Simulation summary

When tetragonal ordered Hf0.5Zr0.5NbO4 (space group I-4) is calculated with SevenNet-0 (machine-learned potential) (remark: without LO-TO splitting), the highest zone-center phonon is 628 cm-1.

When Sr2HfTiO6 (space group I4/m) is calculated with PBEsol (remark: without LO-TO splitting), the highest zone-center phonon is 822 cm-1.